First-principles data

crystal  case  method  remark  result
slab model of the antipolar orthorhombic Pbca HfO$_2$ (100) surface (free-standing, 6 cation layers)  indexed on a 10.0 × 5.2 × 5.0 Å cell, with 1 NH3 taken up on each face per 26 Å² cell  r²SCAN+rVV10  not checked against measurements  effective coordination number in cation layer 1 from the surface, averaged over both faces 6.1; effective coordination number in cation layer 2 from the surface, averaged over both faces 6.8; effective coordination number in cation layer 3 from the surface, averaged over both faces 6.9
vacuum-separated ZrO$_2$ (100) slab containing 6 cation planes and constructed from the nonpolar orthorhombic structure (space group Pbcn)  indexed on a 5.0 × 5.6 × 5.2 Å cell, in-plane lattice relaxed, with areas as cut, bare  r²SCAN+rVV10  not checked against measurements; the Pbcn crystal isn't quite a minimum; the film left that phase as it relaxed, and what it became depends on the search  effective coordination number CN_eff for cation plane 1, starting from the termination with the higher vacuum level 5.1; effective coordination number CN_eff for cation plane 2, starting from the termination with the higher vacuum level 6.0; effective coordination number CN_eff for cation plane 3, starting from the termination with the higher vacuum level 6.8; effective coordination number CN_eff for cation plane 4, starting from the termination with the higher vacuum level 6.8; effective coordination number CN_eff for cation plane 5, starting from the termination with the higher vacuum level 6.8; effective coordination number CN_eff for cation plane 6, starting from the termination with the higher vacuum level 5.4
freestanding (100)-oriented Hf$_{0.5}$Zr$_{0.5}$O$_2$ thin film 6 cation layers thick, cut from the ferroelectric orthorhombic Pca2_1 phase  polar axis c, Hf and Zr in alternate planes, with 1 × (3 O replaced by 2 N) on each face per 26 Å² cell  r²SCAN+rVV10  not checked against measurements  layer-resolved ECoN, cation layer 1 from the positive (P+) polar surface 4.9; layer-resolved ECoN, cation layer 2 from the positive (P+) polar surface 5.8; layer-resolved ECoN, cation layer 3 from the positive (P+) polar surface 6.9; layer-resolved ECoN, cation layer 4 from the positive (P+) polar surface 6.9; layer-resolved ECoN, cation layer 5 from the positive (P+) polar surface 6.1; layer-resolved ECoN, cation layer 6 from the positive (P+) polar surface 4.9